Simulation summary

According to r²SCAN, Cs2PoSeS [Imm2] has an εs of 35.2. According to HSE, MgAl2Te4 [R-3m] has a theoretical bandgap energy of 1.43 eV.